{"formula": "silicon", "case": "substitutional Se complexed with substitutional Au, charge +2, spin 1/2, about Cs symmetry", "xc": "DFT-HSE06", "N↑ − N↓ summed over all Au atoms [electrons]": 0.18, "N↑ − N↓ summed over all Se atoms [electrons]": 0.01, "N↑ − N↓ summed over all Si atoms [electrons]": 0.81}
{"formula": "beta-gallium oxide", "sg": "C2/m", "case": "Au substituting for Ga, charge +1, spin 1/2, on the Ga site with 6 O at a mean 2.00 Å, about C1 symmetry", "xc": "DD-PBE0 on HSE06 geometries", "N↑ − N↓ summed over all Au atoms [electrons]": 0.40, "N↑ − N↓ summed over all Ga atoms [electrons]": 0.00, "N↑ − N↓ summed over all O atoms [electrons]": 0.60}
{"formula": "4H-silicon carbide", "case": "Au substituting for Si, 4H polytype, charge 0, spin 3/2, on the hexagonal site of Si, about C3v symmetry", "xc": "DD-PBE0 on HSE06 geometries", "N↑ − N↓ summed over all Au atoms [electrons]": 0.61, "N↑ − N↓ summed over all C atoms [electrons]": 2.10, "N↑ − N↓ summed over all Si atoms [electrons]": 0.28}